DFT results

α-cristobalite SiO2(101) with 4.9 Q³ silanols/nm², surface O atom (bonded to H and Si, and to Al of the adsorbate; 0.1 Å below the adsorbate-free surface's top heavy atom) beside the adsorbed product of the step O-H* + O-AlCl2* → (O)2AlCl* + HCl (earlier: AlCl3 monomer binds at O-H and loses Cl as HCl), adsorbed at a surface density of 0.61 × 10¹⁴ per cm²
functional: HSE06 ΔSCF on r²SCAN+rVV10 geometries
remark: its lab check passed, but had no case like this; the product may have lower forms
O 1s binding energy (referenced to the vacuum level of the adsorbate-free surface, calibrated to one measured line): 540.52 eV
O 1s binding energy shift relative to the substrate peak: 2.57 eV

bare β-Ga2O3(010), surface O atom (bonded to 2 Ga, and to Ti of the adsorbate; 0.1 Å above the adsorbate-free surface's top heavy atom) beside the adsorbed product of the step TiCl4 → TiCl3* + Cl*, coverage 0.73 per nm²
functional: HSE06 ΔSCF on r²SCAN+rVV10 geometries
remark: its lab check passed, but had no case like this; the surface is metastable, as it has a lower form; the product may have lower forms
O 1s binding energy (referenced to the vacuum level of the adsorbate-free surface, calibrated to one measured line): 537.23 eV
O 1s binding energy shift relative to the substrate peak: 0.94 eV

hydroxylated monoclinic HfO2(-111), with 2.3 terminal OH and 2.3 bridging OH per nm², surface O atom (bonded to 2 H and Hf; donating an H bond to O; 0.1 Å above the adsorbate-free surface's top heavy atom) beside intact adsorbed SnCl4, coverage 0.76 per nm²
functional: HSE06 ΔSCF on r²SCAN+rVV10 geometries
remark: its lab check passed, but had no case like this; a bond of the surface opens
O 1s binding energy (referenced to the vacuum level of the adsorbate-free surface, calibrated to one measured line): 538.85 eV
O 1s binding energy shift relative to the substrate peak: 3.65 eV

hydroxylated MgO(111), with 13.1 bridging OH per nm², surface O atom (bonded to H and 3 Mg, and to Mg of the adsorbate; 0.1 Å above the adsorbate-free surface's top heavy atom; one of 2 alike) beside the adsorbed product of the step O-Mg(C5H5)* + O3 → O-Mg(C5H5O3)* (earlier: MgCp2 binds at O-H and loses Cp as CpH), coverage 1.09 per nm²
functional: PBEsol ΔSCF on r²SCAN+rVV10 geometries
remark: its lab check passed, but had no case like this; the product may have lower forms
O 1s binding energy (referenced to the vacuum level of the adsorbate-free surface, calibrated to one measured line): 534.40 eV
O 1s binding energy shift relative to the substrate peak: 2.04 eV

amorphous Al2O3 with 7.2 OH groups/nm², surface O atom (bonded to 3 Al; accepting an H bond from O; 2.9 Å below the adsorbate-free surface's top heavy atom) beside the adsorbed product of the step O-H* + TiCl4 → O-TiCl3* + HCl, adsorbed at a surface density of 0.90 × 10¹⁴ per cm²
functional: HSE06 ΔSCF on r²SCAN+rVV10 geometries
remark: its lab check passed, but had no case like this; one small patch, and a learned potential made the glass; the surface is metastable, as it has a lower form; the product may have lower forms
O 1s binding energy (referenced to the vacuum level of the adsorbate-free surface, calibrated to one measured line): 535.94 eV
O 1s binding energy shift relative to the substrate peak: -0.05 eV

hydroxylated h-La2O3(0001) with 10.0 OH nm⁻², surface O atom (bonded to H and 2 La, and to Hf of the adsorbate; level with the adsorbate-free surface's top heavy atom) beside the adsorbed product of the step O-Hf(NMe2)3* + H2O → O-Hf(NMe2)2(OH)* + HNMe2 (earlier: Hf(NMe2)4 binds at O-H and loses NMe2 as HNMe2), adsorbed at a surface density of 0.83 × 10¹⁴ per cm²
functional: HSE06 ΔSCF on r²SCAN+rVV10 geometries
remark: its lab check passed, but had no case like this; one of several forms of this termination; the surface is metastable, as it has a lower form; the product may have lower forms; a little less sure, as it converged slowly
O 1s binding energy (referenced to the vacuum level of the adsorbate-free surface, calibrated to one measured line): 534.79 eV

hydroxylated cubic bixbyite In2O3(111) (3.4 bridging OH/nm²), surface O atom (bonded to 3 In, and to Mg of the adsorbate; 0.4 Å below the adsorbate-free surface's top heavy atom) beside the adsorbed product of the step O-H* + MgCp2 → O-Mg(C5H5)* + CpH, adsorbed at a surface density of 0.56 × 10¹⁴ per cm²
functional: HSE06 ΔSCF on r²SCAN+rVV10 geometries
remark: its lab check passed, but had no case like this; the product may have lower forms
O 1s binding energy (referenced to the vacuum level of the adsorbate-free surface, calibrated to one measured line): 533.88 eV
O 1s binding energy shift relative to the substrate peak: 0.05 eV

hydroxylated monoclinic ZrO2(-111), with 4.5 bridging OH per nm², surface O atom (bonded to H and Zr; accepting an H bond from O; 0.3 Å above the adsorbate-free surface's top heavy atom) beside intact adsorbed Ti(NMe2)4, coverage 0.75 per nm²
functional: PBEsol ΔSCF on r²SCAN+rVV10 geometries
remark: its lab check passed, but had no case like this; a bond of the surface opens
O 1s binding energy (referenced to the vacuum level of the adsorbate-free surface, calibrated to one measured line): 535.46 eV
O 1s binding energy shift relative to the substrate peak: 0.63 eV

MIM structure with a monoclinic HfO2(001) dielectric and TiN(111) electrodes, O atom (bonded to 2 Hf at 2.15 to 2.17 Å and 3 Ti at 2.15 to 2.42 Å; 3.1 Å from the defect's centre; 1.4 Å outside the electrode's outer plane) at interstitial N (1.4 Å outside the electrode's outer plane) in a stack
functional: PBEsol ΔSCF on r²SCAN geometries
remark: atoms' shifts narrowly missed their lab check; one small model of the interface; the oxide's binding energies are probably too high
O 1s BE (vs. EF, calibrated to one measured line): 531.82 eV

hydroxyl-covered wurtzite-type ZnO(0001) bearing 5.6 bridge-bonded OH groups per square nanometer, O atom (bonded to C; accepting an H bond from O) of intact adsorbed acetylacetone (enol), adsorbed at a surface density of 0.92 × 10¹⁴ per cm²
functional: r²SCAN ΔSCF on r²SCAN+rVV10 geometries
remark: the slab has an unscreened polarization field; the slab's own field lowers the top's lines by roughly 0.2 eV against the substrate's; at best metastable, as a reacted form is lower; a bond of the surface opens
O 1s binding energy (referenced to the vacuum level of the adsorbate-free surface, calibrated to one measured line): 534.61 eV
O 1s binding energy shift relative to the substrate peak: 1.34 eV
O 1s CLS in the initial-state approximation, relative to the substrate peak: 0.55 eV

clean Cu2O(111), surface O atom (bonded to Cu, and to C and Al of the adsorbate; 1.2 Å above the adsorbate-free surface's top heavy atom) beside reacted AlEt3 (split into C4H10Al (on Cu and O) and C2H5O (with O from the slab, with no bond to the surface)), adsorbed at a surface density of 0.81 × 10¹⁴ per cm²
functional: r²SCAN ΔSCF on r²SCAN+rVV10 geometries
remark: its lab check passed, but had no case like this; another termination may be more stable; the surface is metastable, as it has a lower form; other products may be lower
O 1s binding energy (referenced to the vacuum level of the adsorbate-free surface, calibrated to one measured line): 537.13 eV
O 1s binding energy shift relative to the substrate peak: 1.39 eV
O 1s CLS in the initial-state approximation, relative to the substrate peak: -0.03 eV
final-state component of the O 1s CLS (referenced to the substrate line): 1.42 eV